DFT results

We ran MS0 on AgF8Sr2Y [I4/mmm, #139] and found that its effective mass of electrons is 0.63 mₑ.